According to LDA+U, ordered Sn$_{0.5}$Si$_{0.5}$O$_2$ (Cmmm) has an incompressibility of 248 GPa.